{"compound": "cubic In1 O4 P1", "space_group": "F-43m, no. 216", "method": "rSCAN", "mean electron effective mass [m_e]": 0.53}
{"compound": "tetragonal Al4 Cu1 Mo1", "space_group": "I4/mmm, no. 139", "system": "cell parameters taken from TiCuAl4", "method": "GGA-PBEsol", "resistivity times mean free path, ρλ (along c) [10⁻¹⁶ Ω m²]": 18.47}
{"compound": "NaLi2BiBr6", "space_group": "R-3", "method": "GGA-PBEsol", "elastic Debye temperature [K]": 148.1}
{"compound": "orthorhombic Ge3 Pb1 Si6", "space_group": "Imm2, no. 44", "method": "LDA", "remark": "without LO-TO splitting", "highest zone-center phonon frequency [cm-1]": 481}
{"compound": "orthorhombic Nb", "space_group": "Fddd, no. 70", "method": "MEAM (force field)", "remark": "doubtful: it relaxed to a cell whose proportions differ from the given one's by over 8%; without LO-TO splitting", "highest zone-center phonon frequency [cm-1]": 98}
{"compound": "trigonal Al1 As1 In2 P2", "space_group": "P3m1, no. 156", "system": "(0001) plane strained biaxially by -0.5%", "method": "r²SCAN", "strain normal to the (0001) plane [%]": 0.276}
{"compound": "rhombohedral Bi1 Mg4 P2 Rb1", "space_group": "R-3m, no. 166", "method": "r2SCAN+SOC", "hole mass (harmonic mean over directions) [m_e]": 0.175}
{"compound": "orthorhombic As2 B3 Sb1", "space_group": "Imm2, no. 44", "method": "MACE-MPA-0 (machine-learned potential)", "volume [Å³/atom]": 15.2}